DFT results

## near-interface Si dangling bond with one O and two Si back-bonds at SiO₂-covered Si₀.₇₅Ge₀.₂₅(001) strained to Si, 0.7 Å into the Si0.75Ge0.25 from interface 2, total charge 0, reaction: Si-H + H′2 → Si-H′ + HH′
HISS results
remark: one path at one site in one model; the products have a lower arrangement; the same calculation in HSE06 missed its lab check
reverse reaction barrier: 1.54 eV
reaction energy (negative = exothermic): 0.12 eV

## the gas-phase reaction Al(NEt2)3 + NH3 → Al(NH2)(NEt2)2 + HNEt2
transition-state theory on PBE0-D3(BJ) results
remark: not checked against measurements; the saddle lies below the separated products; the reactants first form a complex; the barrier from the reactants' complex may be much higher
log10 of the reaction frequency per molecule (s⁻¹) in 100 Pa of co-reactant at 200 °C: 5.6
log10 of the reaction frequency per molecule (s⁻¹) in 100 Pa of co-reactant at 300 °C: 5.0
log10 of the reaction frequency per molecule (s⁻¹) in 100 Pa of co-reactant at 400 °C: 4.5

## diamond-cubic Ge (Fd-3m), N on Ge's site next to Sb on Ge's site, at the measured lattice, charge 0, C3v symmetry, local vibrational mode: the only one, 2-fold degenerate
hybrid DFT (HSE06) results
ω_harm (64-site cell, 1 k-point): 603 cm-1

## bare Mo(110), C atom (bonded to 3 H and C) of intact adsorbed EtSH, coverage 0.89 per nm²
r²SCAN+rVV10 results
remark: at best metastable, as a reacted form is lower
length of the C–H bond: 1.09 Å
r(C-C): 1.51 Å
Δz above the uppermost heavy atom of the adsorbate-free surface: 4.0 Å

## gaseous ReBr, name: rhenium monobromide
binary-encounter-Bethe (BEB) theory on Hartree-Fock orbitals with an ωB97M-V threshold results
remark: not checked against measurements; Hartree-Fock's electronic state may differ from DFT's; a ground state's spin is unsure
electron-impact TICS at 8 eV: 0.0165 Å²
electron-impact TICS at 10 eV: 0.338 Å²
electron-impact TICS at 12 eV: 1.08 Å²
electron-impact TICS at 15 eV: 2.75 Å²
electron-impact TICS at 20 eV: 5.21 Å²
electron-impact TICS at 30 eV: 7.89 Å²

## a-SiCN:H with 39 at.% H (modeled as Si₃₆N₂₂C₂₈H₅₄), one CH4 molecule, guest in the most stable position of one cell, its centre 2.33 Å from the nearest atom of the empty glass, nearest guest–host pair H–H at 2.15 Å
rev-vdW-DF2 on r²SCAN+rVV10 geometries results
remark: not checked against measurements; the glass is a bond-switching model
dissolution energy (referenced to the free gas, negative if favorable): -0.15 eV

## monoclinic HfO₂ (P2₁/c), substitutional lanthanum on the hafnium site, N↑ − N↓ equivalent to 3 μB at q = +2 and 2 μB at q = +1
hybrid DFT (HSE06) results
remark: the same atoms are lower as another defect; such values missed their lab check
effective phonon energy ħΩ in charge state +2, along the +2/+1 configuration coordinate: 25 meV
relaxation energy in charge state +1, from the equilibrium geometry of charge state +2: 1.26 eV
HR factor, q = +1, starting at the q = +2 geometry: 38
effective phonon energy ħΩ in charge state +1, along the +2/+1 configuration coordinate: 29 meV
0 K emission peak width (FWHM) for capture of a CBM electron by the +2 charge state: 0.54 eV

## corundum (Al₂O₃), substitutional carbon on the oxygen site, -2 charge state, 1 × 10²⁰ defects per cm³, excluding scattering by free carriers, isotropic average
HSE06 (partly with r²SCAN force constants) + T-matrix and Boltzmann transport results
remark: the same calculation in r2SCAN missed its lab check on dopants that give free carriers; the defect's scattering is probably a little low; the change in the bonds probably reaches beyond the atoms calculated
300 K lattice thermal conductivity with phonon MFPs boundary-limited to 20 nm: 11.1 W/(m·K)
300 K lattice thermal conductivity with phonon MFPs boundary-limited to 100 nm: 18.1 W/(m·K)
300 K lattice thermal conductivity with phonon MFPs boundary-limited to 1000 nm: 27.0 W/(m·K)

## a-InGaZnO (In:Ga:Zn = 2:2:1), O atom (of a hydroxyl; neighbours Ga at 1.86 Å (which has 4 O), In at 2.09 Å (6 O); H at 1.034 Å; 1.03 Å from the defect) at interstitial H (charge +1; as a hydroxyl; nearest metals Ga at 2.5 Å, Ga at 2.5 Å, In at 2.6 Å, Ga at 2.7 Å and In at 3.1 Å)
HSE06 ΔSCF on r²SCAN geometries results
remark: a learned potential made the glass; without the cell's charged background, about 0.2 eV higher per unit of positive charge
O 1s core-level binding energy shift relative to the O average in the defect-free film: 1.03 eV

## ZB InP, substitutional aluminum on the indium site, neutral charge state
PBEsol (partly with r²SCAN force constants) + T-matrix and Boltzmann transport results
remark: the same calculation in r2SCAN missed its lab check
threshold defect concentration (10% decrease in lattice thermal conductivity κ_lat, 300 K): 9.5e+18 cm^-3
threshold defect concentration (50% decrease in lattice thermal conductivity κ_lat, 300 K): 1.4e+20 cm^-3

## a-Ga-Zn-O (cation ratio Ga:Zn = 1:2), Zn atom (bonded to 4 O; 3.26 Å from the defect) at interstitial H (charge -1; as a hydroxyl; nearest metals Zn at 2.5 Å, Zn at 2.7 Å, Zn at 2.8 Å, Ga at 2.9 Å and Ga at 3.0 Å)
HSE06 on r²SCAN geometries results
remark: such values missed their lab check; a learned potential made the glass; it may ionize in a larger cell; metals trap two of the electrons, and in HSE06 such forms are almost never as stable as charge +1
C_Q(⁶⁷Zn): 23.8 MHz

## amorphous SiO2 with 4.1 OH per nm², WCl5 adsorbed on a full inhibitor layer of (dimethylamino)trimethylsilane (bound by SiMe3(NMe2) + H* → SiC3H9* + C2H7N; 2.8 per nm²), less one molecule per cell,, 1.45 nm² cell
transition-state theory on rev-vdW-DF2//r²SCAN+rVV10 results
remark: not checked against measurements; one patch of a glass that a learned potential made; the slab has a lower form; with estimated vibrations
Arrhenius activation energy of molecular desorption at 400 °C: 0.58 eV
log10 of the rate coefficient for molecular desorption in s⁻¹ at 250 °C: 11.7
log10 of the rate coefficient for molecular desorption in s⁻¹ at 400 °C: 12.9

## gas-phase reaction NbCl4(NHMe) → NbCl4 + NHMe
a collision-limit estimate on ωB97M-V//PBE0-D3(BJ) results
remark: not checked against measurements
log10(k∞,max/s⁻¹) at 200 °C: -8.0
log10(k∞,max/s⁻¹) at 300 °C: -3.3
log10(k∞,max/s⁻¹) at 400 °C: -0.1

## hexagonal BaSn₅ (P6/mmm), r2SCAN-relaxed structure
DFT (r2SCAN) results
ballistic-limit conductance per cross-sectional area, current crossing the (0001) plane: 0.283 ×10¹⁵ S/m²
ballistic-limit conductance per cross-sectional area, current crossing the (10-10) plane: 0.671 ×10¹⁵ S/m²
ballistic-limit conductance per cross-sectional area, current crossing the (11-20) plane: 0.682 ×10¹⁵ S/m²
ballistic-limit conductance per cross-sectional area, current crossing the (10-11) plane: 0.597 ×10¹⁵ S/m²

## freestanding (100)-oriented brookite (Pbca) TiO₂ film 6 cation layers thick, indices for (a, b, c) = (9.2, 5.4, 5.1) Å, 3 H₂O(ads) per 28 Å² on each side
r²SCAN+rVV10 results
remark: this method missed its lab check
surface energy σ (mean of both faces, relative to the crystal and free H2O at 0 K): -0.58 J m-2
binding energy per adsorbed H₂O relative to the pristine film (negative for favorable binding): -1.135 eV

## gaseous Nb(SiH3)Cl4, name: tetrachloro(silyl)niobium
r²SCAN-D4//ωB97X-D3(BJ) results
remark: not checked against measurements
ionisation energy (vertical): 9.12 eV
IE_ad (rearranged cation structure): 7.62 eV
E(neutral) − E(anion) with both at the neutral equilibrium geometry: 2.15 eV
EA_adiab: 2.66 eV
vertical electron detachment energy of the anion: 2.97 eV

## tetragonal PbTiO₃ with Nb replacing Ti at the 180° domain wall on (100), pseudomorphic to SrTiO₃, q = +1, defect coordinates (0.5, 0.5, 0.5) referred to the non-polar parent structure, defect coverage of one per 65 Å² of wall
r²SCAN+rVV10 results
shortest Nb bond length at the most stable site at the domain wall: 1.87 Å
net atomic charge of Nb from Bader analysis, most stable site at the DW: 2.84 e
shortest bond distance around Nb in the more stable domain: 1.84 Å
Bader partial charge of the niobium atom in its preferred domain: 2.83 e

## a-SiCN:H with 21 at.% H (modeled as Si₄₆N₃₂C₂₆H₂₈), reaction Si-H + HF → Si-F + H2 of one molecule with one Si-H bond, r(Si–H) = 1.47 Å, one bond selected for low ETS, attacked Si CN = 1 (H) + 2 (N) + 1 (C), leaving H CN = 1 (Si)
r²SCAN+rVV10 results
remark: this method missed its lab check on reaction energies; the glass is a bond-switching model; this glass's gap and easiest reactions may be those of defects
Gibbs free energy of reaction at 25 °C with the byproduct released to the gas phase and each gas at 1 bar: -1.35 eV
Gibbs free energy of reaction at 400 °C with the byproduct released to the gas phase and each gas at 1 bar: -1.26 eV
Gibbs free energy of reaction at 900 °C with the byproduct released to the gas phase and each gas at 1 bar: -1.18 eV

## gaseous Rh(allyl)(CO)⁻, anion of: (allyl)(carbonyl)rhodium
ωB97M-V//ωB97X-D3(BJ) results
multiplicity of the electronic ground state: 2

## reaction MeCpH* → (MeCp)* + H* on Sc/Si-terminated ScSi(010) (axes c < a < b), MeCpH: 1-methylcyclopentadiene
harmonic transition-state theory on rev-vdW-DF2 results
remark: this method missed its lab check on barriers
log10 of the rate constant of the forward reaction in s⁻¹ at 200 °C: 11.6
log10 of the rate constant of the forward reaction in s⁻¹ at 300 °C: 11.9
log10 of the rate constant of the forward reaction in s⁻¹ at 400 °C: 12.0
log10 of the reverse rate constant in s⁻¹ at 300 °C, per site at unit coverages: 1.7
log₁₀ of the surface reaction probability per collision from the gas phase at 300 °C: 0.0

## O interstitial in amorphous In-Ga-O (In:Ga = 3:1), at a site where it rests at charge 0 as a peroxide ion, with O bonded to In at 2.16 Å, In at 2.25 Å, In at 2.45 Å, and O bonded to Ga at 2.01 Å, In at 2.10 Å
HSE06 (relaxed in HSE06) results
remark: a learned potential made the glass; not checked against measurements, and a related check on crystals missed; one site in one model; a lower form of another sort isn't counted
effective correlation energy U: -1.47 eV

## low-density amorphous InGaZnO₄ (5.53 g/cm³), Ga atom (bonded to 4 O at 1.82 to 1.85 Å), pristine structure from quench run 7
r²SCAN with semicore states results
remark: such values missed their lab check; a learned potential made the glass
C_Q(⁷¹Ga): -8.2 MHz

## amorphous Ta2O5 with 4.7 OH per nm², bis(ethylcyclopentadienyl)ruthenium adsorbed on a full inhibitor layer of acetic acid (bound by AcOH + OH* → C2H3O2* + H2O; 3.9 per nm²), less one molecule per cell,, 1.27 nm² cell, gas at 10 Pa
transition-state theory on r²SCAN+rVV10 results
remark: not checked against measurements; one patch of a glass that a learned potential made; the slab has a lower form; with estimated vibrations
log10 of the fractional coverage of physisorbed or chemisorbed intact molecules in equilibrium with the gas at 250 °C, not counting reactions: -1.6

## clean Ru(0001), reaction HfCl4 → HfCl3* + Cl* at a full inhibitor layer of butylamine (bound by BuNH2 → C4H10N* + ½ H2; 2.5 per nm²), less one molecule per cell,, cell footprint 1.57 nm²
r²SCAN+rVV10 results
transition-state Hf–Cl distance (reacting atoms): 3.20 Å
transition-state Hf–Ru distance (reacting atoms): 3.56 Å
transition-state Cl–Ru distance (reacting atoms): 2.55 Å